Simulation summary

[r²SCAN+U] Ca1 Fe6 O10 (P-1): volume = 11.8 Å³ per atom
[DFT-r2SCAN] Mn1 O2 V1 (R-3m): volume = 10.2 Å³ per atom
[DFT-r2SCAN] TaNbC2 (P63/mmc): volume = 11.2 Å³ per atom
[r²SCAN+rVV10] Ag2 Bi4 La2 Pd1 (Amm2): volume = 26.4 Å³ per atom
[DFT-r2SCAN] O4 Ru1 (I-43m): volume = 18.0 Å³ per atom
[r²SCAN+U] Cu3 O12 Sr1 Tc4 (Im-3): volume = 10.7 Å³ per atom
[r²SCAN+U] O9 Sn1 V3 (Cc): volume = 16.2 Å³ per atom
[r²SCAN+rVV10] AlTiS3 (Fddd): volume = 18.1 Å³ per atom
[DFT-r2SCAN] ErFe3N4 (P4/mmm): volume = 11.7 Å³ per atom
[DFT-r2SCAN] ScZn2Ge3 (P3m1): volume = 19.0 Å³ per atom
[r²SCAN+U] Ni1 O4 Te1 (Pnc2): volume = 10.8 Å³ per atom
[DFT-r2SCAN] Cu1 Hf1 O6 Y2 (Pc): volume = 12.1 Å³ per atom
[r²SCAN+U] Fe4 In5 Mo6 Na1 O32 (P1): volume = 13.3 Å³ per atom
[r²SCAN+rVV10] At5 Ga1 Mg1 (C2/m): volume = 40.8 Å³ per atom
[r²SCAN+rVV10] Re1 S1 Se1 (F-43m): volume = 18.7 Å³ per atom
[DFT-r2SCAN] Al7 Be6 In5 N24 Si6 (P1): volume = 10.2 Å³ per atom
[r²SCAN+U+rVV10] NiSc2SbO6 (P-1): volume = 12.5 Å³ per atom
[r²SCAN+U] Na2AgCr2O8 (P21/c): volume = 14.5 Å³ per atom
[r²SCAN+U] Cr4 Cu8 Ge7 O24 (P2/m): volume = 10.4 Å³ per atom
[DFT-r2SCAN] Zr6SnSi2 (P-6): volume = 20.9 Å³ per atom
[r²SCAN+U] CuCoO2 (R-3m): volume = 9.8 Å³ per atom
[DFT-HSE06] B2 K3 Nb2 O12 Os1 (Ima2): volume = 12.8 Å³ per atom
[r²SCAN+rVV10] Sb4 Ta3 (C2/m): volume = 22.0 Å³ per atom
[r²SCAN+rVV10] Ti2Au5As2 (P21/m): volume = 17.5 Å³ per atom